Simulation summary

Q: What does MACE-MPA-0 (machine-learned potential) give for CaAl2S4 (P-42m, no. 111)?
A: The elastic constant C11 is 57.70 GPa, the elastic constant C12 is 50.48 GPa, the elastic constant C13 is 32.21 GPa, the elastic constant C33 is 74.98 GPa and the elastic constant C44 is -0.96 GPa.

Q: What does PET-OMat-S (machine-learned potential) give for ordered In0.75Ga0.25 (Pm-3m, no. 221) (remark: doubtful: the cell is unstable against strain in DFT)?
A: The elastic constant C11 is 45.59 GPa, the elastic constant C12 is 45.58 GPa and the elastic constant C44 is 7.30 GPa.

Q: What does PET-OMAD-S (machine-learned potential) give for WTaCu2 (P-6m2, no. 187) (remark: doubtful: the cell is unstable against strain in DFT)?
A: The elastic constant C11 is 237.2 GPa, the elastic constant C12 is 277.8 GPa, the elastic constant C13 is 123.2 GPa, the elastic constant C33 is 334.0 GPa and the elastic constant C44 is 58.63 GPa.

Task: estimate the PBEsol result for Ti2TaCu (P4/mmm, no. 123) (remark: doubtful: the cell is unstable against strain in DFT).
Answer: elastic constant C11 154.5 GPa, elastic constant C12 175.9 GPa, elastic constant C13 122.1 GPa, elastic constant C33 164.2 GPa and elastic constant C44 74.69 GPa

Q: What does LDA give for Rb3RhF6 (R-3, no. 148)?
A: The elastic constant C11 is 68.54 GPa, the elastic constant C12 is 45.03 GPa, the elastic constant C13 is 31.48 GPa, the elastic constant C33 is 48.75 GPa, the elastic constant C44 is 8.97 GPa and the highest zone-centre vibration of the computed cell is 553.4 cm⁻¹.

Task: estimate the HSE06 result for TiRh2Al (P4/mmm, no. 123) (remark: doubtful: the cell is unstable against strain in DFT).
Answer: elastic constant C11 222.1 GPa, elastic constant C12 278.7 GPa, elastic constant C13 133.5 GPa, elastic constant C33 394.8 GPa and elastic constant C44 87.30 GPa

Task: estimate the PET-OMat-S (machine-learned potential) result for Sn5SiC2 (R3m).
Answer: elastic constant C11 97.70 GPa, elastic constant C12 37.14 GPa, elastic constant C13 23.79 GPa, elastic constant C33 88.32 GPa and elastic constant C44 -2.87 GPa

Task: estimate the PET-OMat-S (machine-learned potential) result for SrCuPtGa2 (I-4m2, no. 119).
Answer: elastic constant C11 105.9 GPa, elastic constant C12 26.80 GPa, elastic constant C13 59.16 GPa, elastic constant C33 86.11 GPa and elastic constant C44 -65.26 GPa

Task: estimate the MACE-MPA-0 (machine-learned potential) result for Ca5Au2O8 (I4/mmm, no. 139).
Answer: elastic constant C11 139.6 GPa, elastic constant C12 148.9 GPa, elastic constant C13 26.92 GPa, elastic constant C33 232.2 GPa and elastic constant C44 13.72 GPa

Q: What does SevenNet-0 (machine-learned potential) give for Ba2IrCu (R3m, no. 160)?
A: The elastic constant C11 is 50.25 GPa, the elastic constant C12 is 28.93 GPa, the elastic constant C13 is -0.05 GPa, the elastic constant C33 is -0.06 GPa and the elastic constant C44 is -0.04 GPa.

Q: What does PBEsol give for MoZn2 (R-3m, no. 166) (remark: doubtful: the cell is unstable against strain in DFT)?
A: The elastic constant C11 is 174.6 GPa, the elastic constant C12 is 205.9 GPa, the elastic constant C13 is 81.19 GPa, the elastic constant C33 is 273.6 GPa and the elastic constant C44 is 70.03 GPa.

Task: estimate the PBEsol result for Pb5HgSe3Te3 (P3m1, no. 156) (remark: doubtful: the cell is unstable against strain in DFT).
Answer: elastic constant C11 36.74 GPa, elastic constant C12 76.36 GPa, elastic constant C13 40.83 GPa, elastic constant C33 67.86 GPa and elastic constant C44 -25.05 GPa

Q: What does HSE06 give for MoAl4 (I4/m, no. 87) (remark: doubtful: the cell is unstable against strain in DFT)?
A: The elastic constant C11 is 72.58 GPa, the elastic constant C12 is 229.2 GPa, the elastic constant C13 is 89.25 GPa, the elastic constant C33 is 220.5 GPa and the elastic constant C44 is 32.17 GPa.

Q: What does PET-MAD-S 1.6 (machine-learned potential) give for ScPt3Al2 (P4/mmm, no. 123) (remark: doubtful: the cell is unstable against strain in DFT)?
A: The elastic constant C11 is 140.6 GPa, the elastic constant C12 is 175.9 GPa, the elastic constant C13 is 144.0 GPa, the elastic constant C33 is 233.1 GPa and the elastic constant C44 is 78.84 GPa.

Q: What does MACE-MPA-0 (machine-learned potential) give for Pt3Se2 (R32, no. 155)?
A: The elastic constant C11 is 133.9 GPa, the elastic constant C12 is 88.68 GPa, the elastic constant C13 is 70.01 GPa, the elastic constant C33 is 164.2 GPa and the elastic constant C44 is -5.72 GPa.

Task: estimate the SevenNet-l3i5 (machine-learned potential) result for KTaF6 (R-3m, no. 166).
Answer: elastic constant C11 27.51 GPa, elastic constant C12 23.32 GPa, elastic constant C13 10.05 GPa, elastic constant C33 16.56 GPa and elastic constant C44 5.73 GPa